Calculations on the reaction H2* + Cl* → HCl* + H* on Al-terminated RuAl(100) precovered with 5.6 Cl per nm² (1.07 nm² cell) with optB88-vdW//rev-vdW-DF2 (remark: not checked against measurements; an adsorbed state may be short-lived; the search may have missed a lower arrangement of the layer) yield a ΔE_rxn (species adsorbed separately) of 0.67 eV.
With r2SCAN+rVV10//rev-vdW-DF2, we obtain for CH₃CH* + O* → CH₃C* + OH* on Pt(111) (remark: not checked against measurements) a ΔE_rxn (species adsorbed separately) of -0.81 eV.
Calculations on the reaction Al(CH3CH(CH2)CH3)I* → AlI* + CH3CH(CH2)CH3* on Al/Cu-terminated θ-CuAl2(101) with r2SCAN+rVV10//rev-vdW-DF2 (remark: this method puts whole depositions too far uphill) yield a ΔE_rxn (species adsorbed separately) of 0.06 eV.
With RPBE//rev-vdW-DF2, we obtain for the SiH₃Cl* → SiH₂Cl* + H* step on NiSi(111) with Ni/Si termination and a dmap precoverage of 1.9 nm⁻² (1.54 nm² cell, dmap: 1-dimethylamino-2-propoxide) (remark: not checked against measurements; the layer rearranges into a lower form than its reference; the layer has a lower arrangement that the search missed) a ΔE_rxn (species adsorbed separately) of -1.10 eV.
With RPBE//r2SCAN+rVV10, we obtain for the reaction O-GaMe2* + OH → O-GaMe(OH)* + Me (ligand's substitution by a radical; following O-H* + GaMe3 → O-GaMe2* + CH4; the grafted Ga is bonded to one O and one OH of the surface) on hydroxylated β-Ga₂O₃(010) surface (5.8 terminal OH nm⁻², 5.8 bridging OH nm⁻²) (1.37 nm² cell) (remark: not checked against measurements) an E(separated products) − E(separated reactants) of -1.53 eV, a best-site reaction energy including product desorption, from separated reactants to separated products (best of the sites found) of -2.00 eV, a reaction energy ΔE, separated reactants → adsorbed products (before desorption) of -1.42 eV and an energy of desorption of the gaseous product of -0.11 eV.
Calculations on CH₃C(O)CHC(CH₂)O* + O* → CH₂C(O)CHC(CH₂)O* + OH* on Ir(100) with rev-vdW-DF2 (remark: not checked against measurements) yield a ΔE_rxn (species adsorbed separately) of -0.51 eV.
With RPBE//r2SCAN+rVV10, we obtain for the reaction H* + H* → H2(g) (recombinative desorption) at the two atoms of the upper terrace's last dimer (Si-H and Ge-H) on H-terminated Si(001)-(2×1) with rebonded SB steps (4.73 nm² cell) (remark: not checked against measurements) a reaction energy including product desorption of 1.38 eV, a reaction energy ΔE before by-product desorption, products adsorbed of 1.39 eV and an energy of desorption of the gaseous product of -0.01 eV.
With optB88-vdW//rev-vdW-DF2, we obtain for the elementary step Si₃H₈* + F* → SiH₃SiH₂SiH₂* + HF* on hexagonal MoSi₂(101̄1) with Si termination (remark: not checked against measurements; a bond is so stretched that an adsorbate may be little more than its pieces) a ΔE_rxn (species adsorbed separately) of 0.52 eV.
Calculations on N₂H₄(ads) → 2 NH₂(ads) on Ru(0001) with 5.9 preadsorbed O atoms per nm² (1.02 nm² cell) with RPBE//rev-vdW-DF2 (remark: not checked against measurements) yield a ΔE_rxn (species adsorbed separately) of -0.99 eV.
With r2SCAN+rVV10//rev-vdW-DF2, we obtain for the elementary step C₂H₆* → C₂H₅* + H* on the Al/Cu-terminated η2-CuAl(001) surface, with cell axes ordered b < c < a (remark: not checked against measurements) a ΔE_rxn (species adsorbed separately) of 0.01 eV.
Calculations on the etch step *NiCl + *Cl → NiCl2(g) (the Ni is an adatom, and takes Cl from the terrace) on Ni(111) with a terrace Cl coverage of 4.8 nm⁻² (0.83 nm² cell) with RPBE//r2SCAN+rVV10 (remark: not checked against measurements; another form of the site takes a further ligand with no barrier) yield an E_rxn to the adsorbed product state of -0.25 eV and an E(adsorbed product, lowest form found) − E(reactant state) of -0.50 eV.
With r2SCAN on r2SCAN+rVV10 geometries, we obtain for the reaction Si-Si + H2 → Si-H + H-Si of one molecule with one Si-Si bond in Si₄₀O₇₀ model of amorphous SiOₓ with x = 1.75 (mean over 2 typical bonds) (remark: the same calculation in r2SCAN+rVV10 missed its lab check on reaction energies; the glass is a bond-switching model; many such bonds gave no path) a ΔE_rxn (vs. free molecule + empty glass, negative = favourable) of 0.37 eV.